Calculations on V3Si in C2 with r²SCAN yield a DOS near E_F (about ±0.4 eV) of 0.826 states/eV per atom.